Computed values

We ran SevenNet-0 (machine-learned potential) on N substituting for O (site 1 of 8) in SiO2 in P1 (1 in 16) and found that its substitutional energy is 5.3 eV.
When O on the N site (site 1 of 3) in orthorhombic ordered Ga0.25Sc0.75N in Pmmm (x_O = 12.5%) is calculated with PBEsol, the unit cell dimension a is 3.118 angstrom, the b-axis length is 4.445 angstrom, the lattice parameter c is 6.201 angstrom, the mean distance between the dopant and its 6 nearest neighbours is 2.249 angstrom and the atomic volume change ΔΩ/Ω_0 is -0.604 %.